Simulation summary

Zn3V [P63/mmc, no. 194] was studied in DFT (PBEsol), where its DOS within ~0.2 eV of E_F equals 0.571 states/eV per atom, its G_Hill equals 60.51 GPa, its VRH-averaged elastic modulus E equals 156.7 GPa, its C11 equals 224.5 GPa, its C12 equals 92.80 GPa and its C13 equals 72.51 GPa.
TiIr [Pmma] was studied in v2-sregTM, where its DOS within ~0.2 eV of E_F equals 0.813 states/eV per atom and its mean Fermi velocity ⟨v_F⟩ equals 4.149 10⁵ m/s.
TiTa2Nb3 [P4/mmm] (-1.5% uniaxial strain along [110]) was studied in optB86b-vdW, where its DOS within ~0.2 eV of E_F equals 1.682 states/eV per atom.
Within HISS+SOC, Bi2SnZn [R3m, no. 160] is found to have a DOS within ~0.2 eV of E_F of 0.120 states/eV per atom.